Computed values

According to DFT-PBEsol, polar orthorhombic HfO₂ (Pca21) with clustered Ce dopants on 12.5% of the cation sites (at zero stress, Hf₂₈Ce₄O₆₄ supercell without domain walls, tensor axes: 1 long axis, 3 along P (P = 0 in fluorite)) (remark: not checked against measurements) has a piezoelectric coefficient e33 of -1.46 C/m², a piezoelectric coefficient e31 of -1.39 C/m², a piezoelectric coefficient e32 of -1.36 C/m², a piezoelectric coefficient e15 of -0.15 C/m² and a piezoelectric coefficient e24 of 0.66 C/m².
At the DFT-HSE06 level, interstitial Ti in monoclinic HfO2 in P21/c (charge +3, spin 1/2, about C1 symmetry, nucleus: Hf with 7 O at 2.02 to 2.28 Å, 3.44 Å from the atom with the most spin) shows a spin-up minus spin-down electron count in the atom's Voronoi cell of 0.003 electrons and a d-orbital spin population in the atom's PAW sphere of 0.003 electrons.
At the B2GP-PLYP-D3(BJ)//ωB97X-D3(BJ) level, the gas-phase dissociative ionization e⁻ + CBr2 → CBr⁺ + Br + 2 e⁻ (remark: this method's mean absolute error is over its lab check's limit) shows a thermodynamic threshold energy at 0 K of 11.34 eV.
At the DFT-r2SCAN level, a Si dangling bond (backed by two Si and one O) with B in place of the Si near the interface of HfO2/SiO2 on Si(001) (at a depth of 0.6 Å in Si, measured from interface 1 between its upper (001) face and SiO₂) (remark: one site in one model; not checked against measurements) shows a passivation reaction energy (negative if exothermic) exchanging atoms with α-rhombohedral B and Si (Fermi level at mid-gap of Si) of -0.28 eV.
According to ωB97M-V//PBE0-D3(BJ), the gas-phase reaction Ta(allyl)Cl4 → TaCl4 + allyl (remark: not checked against measurements) has a bond strength as the dissociation enthalpy at T = 298 K of 174.4 kJ/mol, a ΔG_rxn at 298 K and 1 bar of 120 kJ/mol, a ΔG_rxn at 500 K and 1 bar of 83 kJ/mol and a ΔG_rxn at 700 K and 1 bar of 47 kJ/mol.
At the r2SCAN+rVV10 level, polar orthorhombic (Pca21) ZrO2 with Sn on 18.8% of the cation sites (stress-free, one quasi-random Zr26Sn6O64 cell, uniform polarization reversal through the tetragonal structure) shows an average relative displacement of anions and cations on polarization reversal of 0.495 Å and a path-averaged Z* per anion of -1.92 e.
At the DFT (LDA) level, monolayer In₂S₃ in the α-In₂Se₃ structure (ε_biaxial = +2%, homogeneous +P to −P switching, clamped cell) (remark: not checked against measurements) shows a switching barrier of 44.23 meV per 5-atom cell.
At the HISS level, substitutional Ag in Ge (spin magnetic moments of 2 and 1 μB in charge states -1 and -2, respectively) (remark: the spin is unsure; such values missed their lab check) shows a vertical luminescence energy for conduction-band electron capture, initial defect charge -1 of 0.28 eV, a vertical photoionization energy for electron emission from charge state -2 of 0.49 eV, a vertical emission energy for radiative hole capture at charge state -2 of 0.58 eV and a vertical optical ionization energy, hole to the valence band, initial charge state -1 of 0.78 eV.
According to optB88-vdW//rev-vdW-DF2, the reaction Cu(acac)2* → Cu(CH3C(O)CHC(CH2)O)(acac)* + H* on Al-terminated θ-CuAl2(001) precovered with 5.5 CH3 per nm² (1.83 nm² cell, acac: acetylacetonate) (remark: the same calculation in rev-vdW-DF2 missed its lab check on clean surfaces' barriers; a bond is so stretched that an adsorbate may be little more than its pieces; the layer rearranges into a higher form than its reference, and a lower one may exist; the surface itself rearranges) has an E_a from the adsorbed reactant of 1.01 eV.
According to DFT (LDA), polar orthorhombic ZrO₂ (space group 29) with a cation-site Ge fraction of 6.25% (+1% biaxial strain relative to the polar phase's (111) plane, lowest-energy orientation for this phase, one Zr₃₀Ge₂O₆₄ SQS cell) (remark: not checked against measurements) has a minimum pseudocubic lattice parameter of 5.006 Å, an intermediate pseudocubic lattice constant of 5.025 Å and a long-axis lattice parameter of the pseudocubic cell of 5.259 Å.
According to B2GP-PLYP-D3(BJ)//ωB97X-D3(BJ), the gas-phase dissociative ionization e⁻ + AlO(OH) → AlO + OH⁺ + 2 e⁻ (remark: not checked against measurements) has a thermodynamic threshold energy at 0 K of 17.89 eV.
At the a collision-limit estimate on ωB97M(2)//PBE0-D3(BJ) level, the gas-phase reaction TeH → Te + H (remark: not checked against measurements; spin-orbit coupling is treated only roughly) shows a log10 of an upper bound on the high-pressure rate constant in s⁻¹ at 200 °C of -15.2, a log10 of an upper bound on the high-pressure rate constant in s⁻¹ at 300 °C of -9.9 and a log10 of an upper bound on the high-pressure rate constant in s⁻¹ at 400 °C of -6.2.